First-principles data

* Al-vacancy defect near the interface of pseudomorphically strained Al0.5Ga0.5N on GaN(0001), 1.6 Å into the Al0.5Ga0.5N from interface 1, the Ga face, (0001), of GaN against Al0.5Ga0.5N, at a site bonded to 4 N: DFT-HSE06 (remark: one site in one model; the defect moves or rebonds away from this site; a broken-symmetry spin state; this method missed its lab check) U_eff (q = +2) -0.14 eV, U_eff (q = +1) -0.21 eV